First-principles data

r²SCAN run on La2Pt4GaP3 (space group P-4m2) finished: electrons per atom (filled shells, Ga 4s) = 1.2, band centre from the Fermi level (filled shells, Ga 4s) = -6.89 eV, electrons per atom (filled shells, Ga 4p) = 2.1, band centre from the Fermi level (filled shells, Ga 4p) = -3.66 eV, electrons per atom (filled shells, P 3p) = 3.5, band centre from the Fermi level (filled shells, P 3p) = -4.74 eV
r²SCAN+rVV10 run on K2NpS4Sc (space group P2/m, no. 10) finished: electrons per atom (filled shells, K 3p) = 6.0, band centre from the valence band top (filled shells, K 3p) = -14.99 eV, electrons per atom (filled shells, Sc 3d) = 1.5, electrons per atom (filled shells, Np 6d) = 2.0, electrons per atom (filled shells, Np 5f) = 4.2, band centre from the valence band top (filled shells, Np 5f) = -0.99 eV
r²SCAN run on Cd2F8GaNa (space group Cmmm, no. 65) finished: electrons per atom (filled shells, F 2p) = 5.7, band centre from the valence band top (filled shells, F 2p) = -1.75 eV
r²SCAN run on AlV14 (space group P42/mnm, no. 136) finished: electrons per atom (filled shells, V 3d) = 4.0, band centre from the Fermi level (filled shells, V 3d) = -1.46 eV, electrons per atom (filled shells, Al 3p) = 2.7, band centre from the Fermi level (filled shells, Al 3p) = -2.69 eV
r²SCAN run on YScAgAu (space group F-43m) finished: electrons per atom (filled shells, Y 4d) = 2.3, band centre from the Fermi level (filled shells, Y 4d) = -2.41 eV, electrons per atom (filled shells, Sc 3d) = 1.8, band centre from the Fermi level (filled shells, Sc 3d) = -1.90 eV, electrons per atom (filled shells, Ag 4d) = 9.7, band centre from the Fermi level (filled shells, Ag 4d) = -5.35 eV
r²SCAN+U run on FeO4V (space group Cmcm, no. 63) finished: electrons per atom (filled shells, Fe 3d) = 5.6, band centre from the valence band top (filled shells, Fe 3d) = -5.79 eV, electrons per atom (filled shells, V 3d) = 2.9, band centre from the valence band top (filled shells, V 3d) = -3.20 eV, electrons per atom (filled shells, O 2p) = 4.9, band centre from the valence band top (filled shells, O 2p) = -2.45 eV
r²SCAN+U run on Ce3CmV4O16 (space group C222) finished: electrons per atom (filled shells, Ce 5d) = 1.1, band centre from the valence band top (filled shells, Ce 5d) = -5.42 eV, electrons per atom (filled shells, Ce 4f) = 1.2, band centre from the valence band top (filled shells, Ce 4f) = -0.44 eV, electrons per atom (filled shells, Cm 6d) = 1.1, band centre from the valence band top (filled shells, Cm 6d) = -5.44 eV
r²SCAN run on AuLa2Rh2 (space group P4/mbm, no. 127) finished: electrons per atom (filled shells, La 5d) = 2.1, band centre from the Fermi level (filled shells, La 5d) = -2.63 eV, electrons per atom (filled shells, La 4f) = 0.2, band centre from the Fermi level (filled shells, La 4f) = -2.01 eV, electrons per atom (filled shells, Rh 4d) = 8.4, band centre from the Fermi level (filled shells, Rh 4d) = -2.21 eV
r²SCAN+rVV10 run on BaI8MgSr2 (space group P2/m, no. 10) finished: electrons per atom (filled shells, Ba 5p) = 6.0, band centre from the valence band top (filled shells, Ba 5p) = -12.30 eV, electrons per atom (filled shells, I 5p) = 5.7, band centre from the valence band top (filled shells, I 5p) = -1.26 eV
r²SCAN run on Ni7GaBi2As2 (space group I4/mmm) finished: electrons per atom (filled shells, Ni 3d) = 8.9, band centre from the Fermi level (filled shells, Ni 3d) = -1.97 eV, electrons per atom (filled shells, Ga 4s) = 1.3, band centre from the Fermi level (filled shells, Ga 4s) = -7.57 eV, electrons per atom (filled shells, Ga 4p) = 2.6, band centre from the Fermi level (filled shells, Ga 4p) = -4.04 eV
r²SCAN run on CuPt3 (space group R-3m, no. 166) finished: electrons per atom (filled shells, Pt 5d) = 9.0, band centre from the Fermi level (filled shells, Pt 5d) = -3.37 eV, electrons per atom (filled shells, Cu 3d) = 9.7, band centre from the Fermi level (filled shells, Cu 3d) = -2.36 eV
r²SCAN+rVV10 run on Ag4Cl6F (space group C2, no. 5) finished: electrons per atom (filled shells, Ag 4d) = 9.6, band centre from the Fermi level (filled shells, Ag 4d) = -3.14 eV, electrons per atom (filled shells, Cl 3p) = 5.5, band centre from the Fermi level (filled shells, Cl 3p) = -2.81 eV, electrons per atom (filled shells, F 2p) = 5.7, band centre from the Fermi level (filled shells, F 2p) = -4.01 eV
r²SCAN run on Al4InLa5 (space group P4/mmm, no. 123) finished: electrons per atom (filled shells, La 5d) = 2.3, band centre from the Fermi level (filled shells, La 5d) = -1.86 eV, electrons per atom (filled shells, La 4f) = 0.1, band centre from the Fermi level (filled shells, La 4f) = -1.01 eV, electrons per atom (filled shells, In 5s) = 1.2, band centre from the Fermi level (filled shells, In 5s) = -5.33 eV
r²SCAN run on PdGa6Ge2 (space group P-62m) finished: electrons per atom (filled shells, Pd 4d) = 9.2, band centre from the Fermi level (filled shells, Pd 4d) = -4.25 eV, electrons per atom (filled shells, Ga 4s) = 1.2, band centre from the Fermi level (filled shells, Ga 4s) = -5.55 eV, electrons per atom (filled shells, Ga 4p) = 1.8, band centre from the Fermi level (filled shells, Ga 4p) = -4.53 eV
r²SCAN run on BaNiS3Y (space group Cmcm, no. 63) finished: electrons per atom (filled shells, Ba 5p) = 6.0, band centre from the Fermi level (filled shells, Ba 5p) = -13.55 eV, electrons per atom (filled shells, Y 4d) = 2.0, electrons per atom (filled shells, Ni 3d) = 8.7, band centre from the Fermi level (filled shells, Ni 3d) = -1.96 eV, electrons per atom (filled shells, S 3p) = 5.0
r²SCAN run on Al2La2Sn (space group Cmcm, no. 63) finished: electrons per atom (filled shells, La 5d) = 2.1, band centre from the Fermi level (filled shells, La 5d) = -1.52 eV, electrons per atom (filled shells, La 4f) = 0.1, band centre from the Fermi level (filled shells, La 4f) = -1.35 eV, electrons per atom (filled shells, Al 3p) = 2.2, band centre from the Fermi level (filled shells, Al 3p) = -2.09 eV
r²SCAN+rVV10 run on C20H32Cl2CuN4O12 (space group P-1) finished: electrons per atom (filled shells, N 2p) = 2.2, band centre from the valence band top (filled shells, N 2p) = -7.05 eV, electrons per atom (filled shells, H 1s) = 0.5, band centre from the valence band top (filled shells, H 1s) = -7.00 eV, electrons per atom (filled shells, Cu 3d) = 9.2, band centre from the valence band top (filled shells, Cu 3d) = -2.07 eV
r²SCAN+U run on F6O2V3 (space group P-1, no. 2) finished: electrons per atom (filled shells, V 3d) = 2.9, band centre from the valence band top (filled shells, V 3d) = -3.04 eV, electrons per atom (filled shells, O 2p) = 4.9, band centre from the valence band top (filled shells, O 2p) = -4.18 eV, electrons per atom (filled shells, F 2p) = 5.6, band centre from the valence band top (filled shells, F 2p) = -5.24 eV
r²SCAN+rVV10 run on Br4Ca2Cl3Cs3 (space group Immm, no. 71) finished: electrons per atom (filled shells, Cs 5p) = 6.0, band centre from the valence band top (filled shells, Cs 5p) = -6.28 eV, electrons per atom (filled shells, Br 4p) = 5.8, band centre from the valence band top (filled shells, Br 4p) = -0.71 eV, electrons per atom (filled shells, Cl 3p) = 5.8, band centre from the valence band top (filled shells, Cl 3p) = -1.38 eV
r²SCAN run on CoTiY (space group P4/nmm, no. 129) finished: electrons per atom (filled shells, Y 4d) = 2.2, band centre from the Fermi level (filled shells, Y 4d) = -1.55 eV, electrons per atom (filled shells, Ti 3d) = 3.0, band centre from the Fermi level (filled shells, Ti 3d) = -1.61 eV, electrons per atom (filled shells, Co 3d) = 8.0, band centre from the Fermi level (filled shells, Co 3d) = -1.68 eV
r²SCAN+rVV10 run on PbSiTe3 (space group C2/m) finished: electrons per atom (filled shells, Te 5p) = 4.3, band centre from the valence band top (filled shells, Te 5p) = -2.18 eV
r²SCAN run on Y2Pd4SnGe3 (space group P-4m2) finished: electrons per atom (filled shells, Sn 5p) = 2.7, band centre from the Fermi level (filled shells, Sn 5p) = -3.70 eV, electrons per atom (filled shells, Ge 4s) = 1.4, band centre from the Fermi level (filled shells, Ge 4s) = -9.06 eV, electrons per atom (filled shells, Ge 4p) = 2.9, band centre from the Fermi level (filled shells, Ge 4p) = -3.40 eV
r²SCAN run on Ag2F5Zn (space group Cc, no. 9) finished: electrons per atom (filled shells, Ag 4d) = 9.6, band centre from the valence band top (filled shells, Ag 4d) = -1.88 eV, electrons per atom (filled shells, Zn 3d) = 9.9, band centre from the valence band top (filled shells, Zn 3d) = -4.10 eV, electrons per atom (filled shells, F 2p) = 5.7, band centre from the valence band top (filled shells, F 2p) = -3.82 eV
r²SCAN+rVV10 run on C6H4N4O2Zn (space group P212121, no. 19) finished: electrons per atom (filled shells, Zn 3d) = 9.9, band centre from the valence band top (filled shells, Zn 3d) = -4.55 eV, electrons per atom (filled shells, C 2p) = 2.6, band centre from the valence band top (filled shells, C 2p) = -5.11 eV, electrons per atom (filled shells, O 2p) = 4.8, band centre from the valence band top (filled shells, O 2p) = -3.09 eV
r²SCAN run on La5YN6 (space group C2/m) finished: electrons per atom (filled shells, La 5d) = 1.5, band centre from the valence band top (filled shells, La 5d) = -1.69 eV, electrons per atom (filled shells, La 4f) = 0.2, band centre from the valence band top (filled shells, La 4f) = -1.16 eV, electrons per atom (filled shells, Y 4d) = 1.4, band centre from the valence band top (filled shells, Y 4d) = -1.54 eV
r²SCAN+U run on CaNiF4 (space group C2/c) finished: electrons per atom (filled shells, Ni 3d) = 8.1, band centre from the valence band top (filled shells, Ni 3d) = -1.49 eV, electrons per atom (filled shells, F 2p) = 5.8, band centre from the valence band top (filled shells, F 2p) = -2.72 eV
r²SCAN run on AlMg3Pd4Y16 (space group R3m, no. 160) finished: electrons per atom (filled shells, Y 4d) = 2.1, band centre from the Fermi level (filled shells, Y 4d) = -1.28 eV, electrons per atom (filled shells, Pd 4d) = 9.2, band centre from the Fermi level (filled shells, Pd 4d) = -3.75 eV, electrons per atom (filled shells, Al 3p) = 2.9, band centre from the Fermi level (filled shells, Al 3p) = -1.74 eV
r²SCAN+rVV10 run on Hf4STe5 (space group C2/m, no. 12) finished: electrons per atom (filled shells, Hf 5d) = 3.1, band centre from the Fermi level (filled shells, Hf 5d) = -3.24 eV, electrons per atom (filled shells, Te 5s) = 1.7, band centre from the Fermi level (filled shells, Te 5s) = -11.51 eV, electrons per atom (filled shells, Te 5p) = 4.4, band centre from the Fermi level (filled shells, Te 5p) = -3.12 eV
r²SCAN+rVV10 run on C7H6N2S2 (space group P21/c, no. 14) finished: electrons per atom (filled shells, S 3p) = 4.1, band centre from the valence band top (filled shells, S 3p) = -2.70 eV
r²SCAN+rVV10 run on Na2S·5H2O (space group Cmcm, no. 63) finished: electrons per atom (filled shells, O 2p) = 5.0, band centre from the valence band top (filled shells, O 2p) = -4.54 eV, electrons per atom (filled shells, H 1s) = 0.4, band centre from the valence band top (filled shells, H 1s) = -7.43 eV, electrons per atom (filled shells, S 3p) = 5.1, band centre from the valence band top (filled shells, S 3p) = -0.26 eV
r²SCAN run on BaF5Ga (space group C2/c, no. 15) finished: electrons per atom (filled shells, Ba 5p) = 5.9, band centre from the valence band top (filled shells, Ba 5p) = -8.40 eV, electrons per atom (filled shells, Ga 4s) = 0.4, band centre from the valence band top (filled shells, Ga 4s) = -4.67 eV, electrons per atom (filled shells, Ga 4p) = 0.6, band centre from the valence band top (filled shells, Ga 4p) = -2.68 eV
r²SCAN run on GeLaZn11 (space group C2/m, no. 12) finished: electrons per atom (filled shells, La 5d) = 3.3, band centre from the Fermi level (filled shells, La 5d) = -2.42 eV, electrons per atom (filled shells, La 4f) = 0.2, band centre from the Fermi level (filled shells, La 4f) = -1.68 eV, electrons per atom (filled shells, Zn 3d) = 10, band centre from the Fermi level (filled shells, Zn 3d) = -7.85 eV